Computed values

crystal; system; functional; remark; Zn 1s BE shift (initial state only) vs. mean Zn BE of the defect-free film [eV]; initial-state chemical shift of the Zn 1s XPS binding energy from the same atom's defect-free value [eV]
low-density non-crystalline InGaZnO4 (mass density 5.24 g/cm³); "Zn atom (bonded to 4 O; 3.32 Å from the defect) at an O vacancy holding one H (charge +1; as H on metal; the missing O was bonded to 2 Ga and 2 Zn; nearest metals Ga at 1.8 Å, Ga at 1.9 Å, Zn at 2.6 Å, Zn at 3.3 Å and Zn at 3.6 Å)"; r2SCAN; "not checked against measurements; a learned potential made the glass; without the cell's charged background, about 0.2 eV higher per unit of positive charge; with the core hole its sign may differ"; 0.27; 0.23